compound, case, functional, remark, result
"bond-breaking step CH3CH2OH* → CH3CHOH* + H* on fluorine-precovered molybdenum (110), 10.7 F nm⁻²", cell cross-section 1.12 nm^2, harmonic transition-state theory on r2SCAN+rVV10//rev-vdW-DF2, "the same calculation in rev-vdW-DF2 missed its lab check on clean surfaces' barriers; the layer has a lower arrangement that the search missed; the barrier may be too high, as the path starts above the reactants' lowest state; the layer rearranges into a higher form than its reference, and a lower one may exist", "log10(k1/s⁻¹), forward step, T = 200 °C 2.1; log10(k1/s⁻¹), forward step, T = 300 °C 3.9; log10(k1/s⁻¹), forward step, T = 400 °C 5.3"
the reaction CH3CHCH2* → CH3CHCH* + H* on Ru/Si-terminated CsCl-type RuSi(110), -, harmonic transition-state theory on optB88-vdW//rev-vdW-DF2, the same calculation in rev-vdW-DF2 missed its lab check on barriers, "log10(k1/s⁻¹), forward step, T = 200 °C 4.4; log10(k1/s⁻¹), forward step, T = 300 °C 5.9; log10(k1/s⁻¹), forward step, T = 400 °C 7.0; log10 of the reverse rate coefficient in s⁻¹ per surface site at 300 °C, for unit coverages of the reacting species 7.7; reactive sticking coefficient at 300 °C (log10) -4.1"
SiI3CH2CHCH2* dissociation to CH2CHCH2* + SiI3* on CoSi2(111)-Si, -, harmonic transition-state theory on RPBE//rev-vdW-DF2, "the reactant is unbound in this method, so this means little", "log10(k1/s⁻¹), forward step, T = 200 °C -0.8; log10(k1/s⁻¹), forward step, T = 300 °C 1.8; log10(k1/s⁻¹), forward step, T = 400 °C 3.6"
the reaction CHCHCH* → CHCHC* + H* on Si-terminated C54-TiSi2(111), -, harmonic transition-state theory on r2SCAN+rVV10//rev-vdW-DF2, the same calculation in rev-vdW-DF2 missed its lab check on barriers, "log10(k1/s⁻¹), forward step, T = 200 °C -1.1; log10(k1/s⁻¹), forward step, T = 300 °C 1.4; log10(k1/s⁻¹), forward step, T = 400 °C 3.2; log10 of the reverse rate coefficient in s⁻¹ per surface site at 300 °C, for unit coverages of the reacting species 3.7"
reaction Sc(CH3NC(CH3)NCH2)(Me-amd)* → Sc(Me-amd)* + CH3NC(CH3)NCH2* on Sc/Si-terminated ScSi(010) (axes c < a < b), "Me-amd: N,N'-dimethylacetamidinate", harmonic transition-state theory on RPBE//rev-vdW-DF2, the program warned about an electronic state, "log10(k1/s⁻¹), forward step, T = 200 °C -9.1; log10(k1/s⁻¹), forward step, T = 300 °C -5.4; log10(k1/s⁻¹), forward step, T = 400 °C -2.7; log10 of the reverse rate coefficient in s⁻¹ per surface site at 300 °C, for unit coverages of the reacting species 6.2"
the reaction WHO2Cl* + H* → WO2Cl* + H2* on W(110), -, harmonic transition-state theory on r2SCAN+rVV10//rev-vdW-DF2, "the same calculation in rev-vdW-DF2 missed its lab check on barriers; probably too high; only an estimate, as no saddle converged", "log10(kf/s⁻¹) at 200 °C, per site at unit coverages -3.9; log10(kf/s⁻¹) at 300 °C, per site at unit coverages -0.5; log10(kf/s⁻¹) at 400 °C, per site at unit coverages 2.0; log10 of the reverse rate coefficient in s⁻¹ per surface site at 300 °C, for unit coverages of the reacting species 3.5"
breakdown of Co(CH2CCH2)(CO) already adsorbed on cobalt (0001) into Co(CH2CCH2)* and CO*, -, harmonic transition-state theory on rev-vdW-DF2, this method missed its lab check on barriers, "log10(k1/s⁻¹), forward step, T = 200 °C 8.0; log10(k1/s⁻¹), forward step, T = 300 °C 9.0; log10(k1/s⁻¹), forward step, T = 400 °C 9.6; log10 of the reverse rate coefficient in s⁻¹ per surface site at 300 °C, for unit coverages of the reacting species 10.9"
"RuCl2(CO)3(ads) → RuCl2(CO)2(ads) + CO(ads) on H-covered Ru(0001), initial H coverage 9.8 atoms nm⁻²", cell cross-section 1.02 nm^2, harmonic transition-state theory on rev-vdW-DF2, "this method missed its lab check on clean surfaces' barriers; may be too fast, as any rise to the separated fragments isn't counted", "log10(k1/s⁻¹), forward step, T = 200 °C 11.2; log10(k1/s⁻¹), forward step, T = 300 °C 11.5; log10(k1/s⁻¹), forward step, T = 400 °C 11.6; log10 of the reactive sticking coefficient at 300 °C, neglecting site blocking by the layer 0.0"
bond-breaking step that turns adsorbed PH3 into adsorbed PH2 plus hydrogen adatom on Co/Si-terminated CoSi(100), -, harmonic transition-state theory on RPBE//rev-vdW-DF2, the saddle is mainly another motion than the bond's breaking, "log10(k1/s⁻¹), forward step, T = 200 °C 4.0; log10(k1/s⁻¹), forward step, T = 300 °C 5.5; log10(k1/s⁻¹), forward step, T = 400 °C 6.6; log10 of the reverse rate coefficient in s⁻¹ per surface site at 300 °C, for unit coverages of the reacting species 8.0; reactive sticking coefficient at 300 °C (log10) -1.2"
dissociation of TiBr4* into TiBr3* and Br* on the Si-terminated TiSi(210) surface (lattice parameters b < c < a), -, harmonic transition-state theory on r2SCAN+rVV10//rev-vdW-DF2, the same calculation in rev-vdW-DF2 missed its lab check on barriers, "log10(k1/s⁻¹), forward step, T = 200 °C 12.0; log10(k1/s⁻¹), forward step, T = 300 °C 12.1; log10(k1/s⁻¹), forward step, T = 400 °C 12.2; log10 of the reverse rate coefficient in s⁻¹ per surface site at 300 °C, for unit coverages of the reacting species 8.6; reactive sticking coefficient at 300 °C (log10) 0.0"
reaction TaH* + H* → Ta* + H2* on N-terminated ε-TaN(10-11), -, harmonic transition-state theory on rev-vdW-DF2, "this method missed its lab check on barriers; probably too high; no saddle, and the path may rise further; a reactant or product has no intact minimum", "log10(kf/s⁻¹) at 200 °C, per site at unit coverages -5.4; log10(kf/s⁻¹) at 300 °C, per site at unit coverages -1.5; log10(kf/s⁻¹) at 400 °C, per site at unit coverages 1.3"
acac transfer from adsorbed Al(acac)I2 to the Al/Ir-terminated IrAl(110) surface to leave adsorbed AlI2, acac: acetylacetonate, harmonic transition-state theory on optB88-vdW//rev-vdW-DF2, "the same calculation in rev-vdW-DF2 missed its lab check on barriers; the barrier may be far too high, as the path may not begin at the reactant's lowest pose; DFT didn't follow the whole path", "log10(k1/s⁻¹), forward step, T = 200 °C 3.1; log10(k1/s⁻¹), forward step, T = 300 °C 4.8; log10(k1/s⁻¹), forward step, T = 400 °C 6.1; log10 of the reverse rate coefficient in s⁻¹ per surface site at 300 °C, for unit coverages of the reacting species 10.1; reactive sticking coefficient at 300 °C (log10) 0.0"
surface decomposition of SiHCl* to SiH* + Cl* on the Si termination of NiSi2(111), -, harmonic transition-state theory on optB88-vdW//rev-vdW-DF2, the same calculation in rev-vdW-DF2 missed its lab check on barriers, "log10(k1/s⁻¹), forward step, T = 200 °C 9.4; log10(k1/s⁻¹), forward step, T = 300 °C 9.9; log10(k1/s⁻¹), forward step, T = 400 °C 10.3; log10 of the reverse rate coefficient in s⁻¹ per surface site at 300 °C, for unit coverages of the reacting species 7.5"
the reaction CHCHCCCH* → CHCCCH* + CH* on Si-terminated IrSi(011) (axes b < a < c), -, harmonic transition-state theory on rev-vdW-DF2, this method missed its lab check on barriers, "log10(k1/s⁻¹), forward step, T = 200 °C -5.2; log10(k1/s⁻¹), forward step, T = 300 °C -2.0; log10(k1/s⁻¹), forward step, T = 400 °C 0.1; log10 of the reverse rate coefficient in s⁻¹ per surface site at 300 °C, for unit coverages of the reacting species 10.0"
breakdown of CCCCC already adsorbed on rhodium (211) into CCC* and C2*, -, harmonic transition-state theory on rev-vdW-DF2, this method missed its lab check on barriers, "log10(k1/s⁻¹), forward step, T = 200 °C 3.9; log10(k1/s⁻¹), forward step, T = 300 °C 5.6; log10(k1/s⁻¹), forward step, T = 400 °C 6.8; log10 of the reverse rate coefficient in s⁻¹ per surface site at 300 °C, for unit coverages of the reacting species -1.7"
dissociation step *N2 → 2 *N on the (111) facet of NiSi terminated by both Ni and Si, -, harmonic transition-state theory on optB88-vdW//rev-vdW-DF2, the same calculation in rev-vdW-DF2 missed its lab check on barriers, "log10(k1/s⁻¹), forward step, T = 200 °C 2.9; log10(k1/s⁻¹), forward step, T = 300 °C 4.8; log10(k1/s⁻¹), forward step, T = 400 °C 6.0; log10 of the reverse rate coefficient in s⁻¹ per surface site at 300 °C, for unit coverages of the reacting species -6.2; reactive sticking coefficient at 300 °C (log10) -10.4"
reaction Ni(tmeda)* → Ni(CH3N(CH3)CH2CHN(CH3)CH3)* + H* on Ni(111), tmeda: tetramethylethylenediamine, harmonic transition-state theory on optB88-vdW//rev-vdW-DF2, "the same calculation in rev-vdW-DF2 missed its lab check on barriers; the barrier may be too low, as DFT didn't follow the whole path", "log10(k1/s⁻¹), forward step, T = 200 °C -1.4; log10(k1/s⁻¹), forward step, T = 300 °C 1.3; log10(k1/s⁻¹), forward step, T = 400 °C 3.2; log10 of the reverse rate coefficient in s⁻¹ per surface site at 300 °C, for unit coverages of the reacting species 3.6"
hydrogen abstraction from H2O2* by hfac* yielding OOH* and Hhfac* on the (111) face of iridium, "Hhfac: hexafluoroacetylacetone (enol), hfac: hexafluoroacetylacetonate", harmonic transition-state theory on optB88-vdW//rev-vdW-DF2, the same calculation in rev-vdW-DF2 missed its lab check on barriers; a lower minimum lies just before the saddle, "log10(kf/s⁻¹) at 200 °C, per site at unit coverages 13.0; log10(kf/s⁻¹) at 300 °C, per site at unit coverages 13.1; log10(kf/s⁻¹) at 400 °C, per site at unit coverages 13.1"
CHNH* dissociation to CNH* and H* on Mo/Si-terminated t-MoSi2(110), -, harmonic transition-state theory on optB88-vdW//rev-vdW-DF2, the same calculation in rev-vdW-DF2 missed its lab check on barriers; a much lower path may exist, "log10(k1/s⁻¹), forward step, T = 200 °C 0.0; log10(k1/s⁻¹), forward step, T = 300 °C 2.8; log10(k1/s⁻¹), forward step, T = 400 °C 4.7; log10 of the reverse rate coefficient in s⁻¹ per surface site at 300 °C, for unit coverages of the reacting species 8.4"
surface decomposition of NbF4* to NbF3* + F* on the Si termination of NbSi2(10-12), -, harmonic transition-state theory on optB88-vdW//rev-vdW-DF2, the same calculation in rev-vdW-DF2 missed its lab check on barriers; the surface itself rearranges, "log10(k1/s⁻¹), forward step, T = 200 °C 7.6; log10(k1/s⁻¹), forward step, T = 300 °C 8.4; log10(k1/s⁻¹), forward step, T = 400 °C 9.0; log10 of the reverse rate coefficient in s⁻¹ per surface site at 300 °C, for unit coverages of the reacting species 7.2"
surface decomposition of CH3NH2* to CH2NH2* + H* on the Al termination of Al3Ti(110), -, harmonic transition-state theory on RPBE//rev-vdW-DF2, -, "log10(k1/s⁻¹), forward step, T = 200 °C -5.2; log10(k1/s⁻¹), forward step, T = 300 °C -2.1; log10(k1/s⁻¹), forward step, T = 400 °C 0.1; reactive sticking coefficient at 300 °C (log10) -14.2"
CHCHCHCHC* → CHCHCHC* + CH* on Al/Rh-terminated RhAl(110), -, harmonic transition-state theory on RPBE//rev-vdW-DF2, -, "log10(k1/s⁻¹), forward step, T = 200 °C -5.1; log10(k1/s⁻¹), forward step, T = 300 °C -1.9; log10(k1/s⁻¹), forward step, T = 400 °C 0.3; log10 of the reverse rate coefficient in s⁻¹ per surface site at 300 °C, for unit coverages of the reacting species 4.6"
the reaction CH3CHCH3* → CH3CCH3* + H* on Si-terminated tetragonal WSi2(112), -, harmonic transition-state theory on r2SCAN+rVV10//rev-vdW-DF2, "the same calculation in rev-vdW-DF2 missed its lab check on barriers; the barrier may be too low, as DFT didn't follow the whole path", "log10(k1/s⁻¹), forward step, T = 200 °C -3.6; log10(k1/s⁻¹), forward step, T = 300 °C -0.8; log10(k1/s⁻¹), forward step, T = 400 °C 1.2; log10 of the reverse rate coefficient in s⁻¹ per surface site at 300 °C, for unit coverages of the reacting species 3.7"
the reaction CH3O* → CH3* + O* on Pt(111), -, harmonic transition-state theory on rev-vdW-DF2, this method missed its lab check on barriers, "log10(k1/s⁻¹), forward step, T = 200 °C -1.1; log10(k1/s⁻¹), forward step, T = 300 °C 1.4; log10(k1/s⁻¹), forward step, T = 400 °C 3.1; log10 of the reverse rate coefficient in s⁻¹ per surface site at 300 °C, for unit coverages of the reacting species -2.1"